At the r2SCAN level, the (101) surface plane of Ca5Si3F [I4/mcm, No. 140] shows a surface energy γ of 0.9 J/m².
According to r2SCAN+rVV10, the (112) surface plane of AlSiCN [Pmm2, No. 25] has a surface energy γ of 2.8 J/m².